Simulation summary

r²SCAN+rVV10 gives a Hf atom (bonded to 3 N and 5 C) of intact adsorbed HfCp(NMe2)3 on bare Ru(0001) (coverage 0.99 per nm²) a length of the Hf–N bond of 2.17 angstrom, a minimum Hf–C bond length of 2.63 angstrom, a longest Hf-C bond distance of 2.66 angstrom and a z − z(top heavy atom of the adsorbate-free surface) of 2.7 angstrom.